Simulation summary

Crystal & Space group & Case & Functional & Electron affinity [eV] \\
\hline
trigonal YAgS$_2$ (yttrium silver sulfide) & P3m1, trigonal & (11$\bar{2}$0) surface, 8.0 Å film & DFT-PBEsol & 3.17 \\